Simulation summary

[rev-vdW-DF2] low-cristobalite SiO₂(101) (single-silanol coverage: 4.9 nm⁻²), band of the Si-O stretch of OH bonded to Si (mixed with the motion of the slab's own bonds; 4 modes per cell) at the reacting site after the step B-O-H* + HfCl4 → B-O-HfCl3* + HCl (earlier: BCl3 binds at O-H and loses Cl as HCl, then H2O replaces the grafted group's Cl with OH, releasing HCl (twice)), A_cell = 1.6 nm² (remark: the product may have lower forms): average length of the bonds undergoing the stretching vibration = 1.635 Å